compound; symmetry; case; functional; remark; result
thortveitite-type In2Si2O7; -; on the lattice of Y2Si2O7; DFT (r2SCAN); -; "mean distance to the nearest neighbour 1.752 Å; mean distance from the In site to its 6 nearest neighbours 2.252 Å"
Cu9InSnSb; P4mm; on the lattice of Ag9InSnSb; DFT-PBE; -; "mean distance to the nearest neighbour 2.644 Å; mean distance from the Cu site to its 12 nearest neighbours 2.945 Å"
CaPbHf2O6; P4/mmm; on the lattice of CaPbTi2O6; DFT-PBE; -; "mean distance to the nearest neighbour 2.115 Å; mean distance from the Hf site to its 6 nearest neighbours 1.965 Å"
Ta3NbNi8; P3m1; +4.5% shear strain between [0001] and [1-100]; DFT (r2SCAN); -; "mean distance to the nearest neighbour 2.463 Å; shortest distance from Ni to its first shell of neighbours 2.349 Å; longest distance from Ni to its first shell of neighbours 2.408 Å"
Ta2NbCo9; P-3m1; +3% uniaxial strain along [11-20], other dimensions held; DFT (r2SCAN); -; "mean distance to the nearest neighbour 2.546 Å; shortest distance from Nb to its first shell of neighbours 2.546 Å; longest distance from Nb to its first shell of neighbours 2.623 Å"
Ge; -; sheet; DFT-PBEsol; -; "mean distance to the nearest neighbour 2.332 Å; height between the outermost atoms 0.000 Å; lattice constant a 4.040 Å; mean distance from the Ge site to its 3 nearest neighbours 2.332 Å"
Ti2ZrN3; P-3m1; on the lattice of Hf2ZrN3; DFT-PBE; -; "mean distance to the nearest neighbour 2.275 Å; mean distance from the Ti site to its 6 nearest neighbours 2.261 Å"
FePtPd2Ni4; Pmm2; +1% biaxial strain in the (010) plane, other dimensions held; DFT-PBEsol; -; "mean distance to the nearest neighbour 2.521 Å; shortest distance from Pt to its first shell of neighbours 2.624 Å; longest distance from Pt to its first shell of neighbours 2.749 Å"
InGaAlSb3; P3m1; +6.75% shear strain between [1-100] and [0001]; DFT-PBE; -; "mean distance to the nearest neighbour 2.716 Å; shortest distance from Ga to its first shell of neighbours 2.705 Å; longest distance from Ga to its first shell of neighbours 2.747 Å"
Hf5Nb3C8; P4/mmm; +1.5% biaxial strain in the (100) plane, other dimensions held; DFT-PBEsol; -; "mean distance to the nearest neighbour 2.267 Å; shortest distance from Nb to its first shell of neighbours 2.235 Å; longest distance from Nb to its first shell of neighbours 2.290 Å"
TaNb5C6; P-6; on the lattice of TaNb5N6; DFT (r2SCAN); -; "mean distance to the nearest neighbour 2.124 Å; mean distance from the C site to its 5 nearest neighbours 2.145 Å"
W3MoSe7Te; Cm; +2.25% shear strain between [001] and [010]; rVV10; -; "mean distance to the nearest neighbour 2.582 Å; shortest distance from Se to its first shell of neighbours 2.562 Å; longest distance from Se to its first shell of neighbours 2.590 Å"
AlP; P63mc; on the lattice of AlAs; DFT-PBEsol; -; "mean distance to the nearest neighbour 2.457 Å; mean distance from the P site to its 4 nearest neighbours 2.460 Å"
GaAl2N3; P-3m1; +2.4% biaxial strain in the (0001) plane, other dimensions held; DFT-PBE; -; "mean distance to the nearest neighbour 2.098 Å; shortest distance from N to its first shell of neighbours 2.079 Å; longest distance from N to its first shell of neighbours 2.144 Å"
NbMn; Cmmm; on the lattice of WMn; DFT-PBEsol; -; "mean distance to the nearest neighbour 2.551 Å; mean distance from the Nb site to its 14 nearest neighbours 2.769 Å"
SrAg2As2; I4/mmm; on the lattice of SrNi2As2; DFT-PBE; -; "mean distance to the nearest neighbour 2.601 Å; mean distance from the Ag site to its 4 nearest neighbours 2.547 Å"
cubic WO3; -; +1.6% biaxial strain in the (110) plane, other dimensions held; DFT (LDA); -; mean distance to the nearest neighbour 1.901 Å
Zn5S3Se2; R3m; +2% uniaxial strain along [1-100], other dimensions held; DFT-PBE; -; "mean distance to the nearest neighbour 2.399 Å; shortest distance from Zn to its first shell of neighbours 2.364 Å; longest distance from Zn to its first shell of neighbours 2.499 Å"
SnPtS4; P3m1; +1.6% biaxial strain in the (0001) plane, other dimensions held; PBE+D3(BJ); -; "mean distance to the nearest neighbour 2.500 Å; shortest distance from S to its first shell of neighbours 2.416 Å; longest distance from S to its first shell of neighbours 2.585 Å"
Ga2CS; P3m1; +3% biaxial strain in the (0001) plane, other dimensions held; DFT-PBE; doubtful; "mean distance to the nearest neighbour 2.137 Å; shortest distance from S to its first shell of neighbours 2.409 Å; longest distance from S to its first shell of neighbours 2.409 Å"
Ga5AlSb6; Cm; +1.8% shear strain between [010] and [100]; DFT-PBEsol; -; "mean distance to the nearest neighbour 2.646 Å; shortest distance from Al to its first shell of neighbours 2.657 Å; longest distance from Al to its first shell of neighbours 2.668 Å"
Fe3CoPdNi; Amm2; +1.5% uniaxial strain along [001], other dimensions held; DFT-PBEsol; -; "mean distance to the nearest neighbour 2.497 Å; shortest distance from Pd to its first shell of neighbours 2.547 Å; longest distance from Pd to its first shell of neighbours 2.614 Å"
MoSe2; -; sheet; DFT (LDA); -; "mean distance to the nearest neighbour 2.507 Å; height between the outermost atoms 3.707 Å; lattice constant a 3.202 Å; lattice constant b 5.841 Å; mean distance from the Mo site to its 8 nearest neighbours 2.587 Å"
Ga2AlBAs4; Pm; +1.5% uniaxial strain along [100], other dimensions held; DFT-PBE; -; "mean distance to the nearest neighbour 2.309 Å; shortest distance from Al to its first shell of neighbours 2.453 Å; longest distance from Al to its first shell of neighbours 2.485 Å"
SnS; -; sheet; DFT-PBE; -; "mean distance to the nearest neighbour 2.592 Å; height between the outermost atoms 2.845 Å; lattice constant a 4.081 Å; lattice constant b 4.300 Å; mean distance from the S site to its 5 nearest neighbours 2.907 Å"
WPtS4; -; sheet; DFT-PBEsol; -; "mean distance to the nearest neighbour 2.356 Å; height between the outermost atoms 3.225 Å; lattice constant a 3.284 Å; lattice constant b 5.887 Å; mean distance from the Pt site to its 8 nearest neighbours 2.568 Å"
Nb7Ni6; R-3m; +3% biaxial strain in the (0001) plane, other dimensions held; DFT-PBE; -; "mean distance to the nearest neighbour 2.605 Å; shortest distance from Nb to its first shell of neighbours 2.586 Å; longest distance from Nb to its first shell of neighbours 3.235 Å"
SnSSe; Cm; +2.4% biaxial strain in the (100) plane, other dimensions held; PBE+D3(BJ); -; "mean distance to the nearest neighbour 2.641 Å; shortest distance from Sn to its first shell of neighbours 2.583 Å; longest distance from Sn to its first shell of neighbours 2.757 Å"
GeSnI4; -; sheet; DFT-PBE; -; "mean distance to the nearest neighbour 3.078 Å; height between the outermost atoms 3.654 Å; lattice constant a 4.422 Å; lattice constant b 7.732 Å; mean distance from the Ge site to its 6 nearest neighbours 3.055 Å"
Mo2TaNbO8; Cmm2; -4.5% biaxial strain in the (001) plane, other dimensions held; DFT (LDA); -; "mean distance to the nearest neighbour 1.908 Å; shortest distance from O to its first shell of neighbours 1.858 Å; longest distance from O to its first shell of neighbours 2.024 Å"
HfLu; P-6m2; on the lattice of HfZr; DFT-PBE; -; "mean distance to the nearest neighbour 3.165 Å; mean distance from the Lu site to its 12 nearest neighbours 3.191 Å"
Ta3SnS8; -; sheet, on the lattice of Ti3SnS8; DFT-PBEsol; -; "mean distance to the nearest neighbour 2.464 Å; height between the outermost atoms 2.965 Å; mean distance from the Ta site to its 6 nearest neighbours 2.460 Å"